Simulation summary

Ba2NiB2O6 (space group C2/m) by r²SCAN → net spin moment 0.00 μB/atom
Mn3Cu3CdAl5 (space group P4mm) by GGA-PBEsol → net spin moment 0.55 μB/atom
Sr2RuNbO6 (space group P4/mmm) by r²SCAN → net spin moment 0.12 μB/atom
MgMnF4 (space group Cmmm) by GGA-PBE → net spin moment 0.83 μB/atom
Mg3FeCoO6 (space group R-3c) by PBE+U → net spin moment 0.46 μB/atom
NiBr2 (nickelous bromide), 2D slab, with the lattice vectors of NiCl2 by PW91+U → net spin moment 0.67 μB/atom
tetragonal rutile vanadium(IV) oxide, ferromagnetic by PBE+U → net spin moment 0.33 μB/atom
VSi3C4 (space group P3m1), with the lattice vectors of ZrSi3C4 by GGA-PBE → net spin moment 0.11 μB/atom
Fe9PtPdNi (space group Amm2), biaxial ε∥ = -4.5%, (100) plane by GGA-PBEsol → net spin moment 1.96 μB/atom
TiVO4 (space group I-4m2), uniaxial [001] strain of +1%, laterally clamped by PBE+U → net spin moment 0.17 μB/atom
SrPbZrOsO6 (space group I-4) by vdW-DF-C09 → net spin moment 0.20 μB/atom
Sr2RuSnO6 (space group P4/mmm) by GGA-PBEsol (remark: not the ground state) → net spin moment 0.16 μB/atom
O3-potassium chromite by GGA-PBEsol (remark: not the ground state) → net spin moment 0.75 μB/atom
SbVS4 (space group P6_3/mmc), with the lattice vectors of SbVSe4 by optB86b-vdW → net spin moment 0.16 μB/atom
TiReTe4 (space group P-6m2), external pressure of 3 GPa by HSEsol → net spin moment 0.15 μB/atom
C36 TiCo2, uniaxial [0001] strain of +2%, laterally clamped by GGA-PBEsol → net spin moment 0.20 μB/atom
Co3Bi2S2 (space group C2/m) by GGA-PBEsol → net spin moment 0.10 μB/atom
AgCrSSe (space group R3m), external pressure of 6 GPa by GGA-PBE → net spin moment 0.75 μB/atom
Cu3Au-type PtNi3 by DFT-LDA → net spin moment 0.49 μB/atom [expt.: saturation moment per atom 0.415 μB (Cu3Au type, 0 K, ordered state)]
ScMn6Sn3Si3 (space group P-6m2) by GGA-PBEsol → net spin moment 0.89 μB/atom
MgNiTi2O6 (space group R3), external pressure of 7.5 GPa by HSE → net spin moment 0.20 μB/atom
Fe2Co2PtAu3 (space group P4mm) by GGA-PBEsol → net spin moment 1.23 μB/atom
awaruite (Ni3Fe) by GGA-PBE → net spin moment 1.18 μB/atom [expt.: saturation moment per atom 1.2 μB (Cu3Au type, ordered, approximate)]
cadmium selenochromite spinel by WC → net spin moment 0.86 μB/atom [expt.: saturation moment per atom 0.803 μB (spinel)]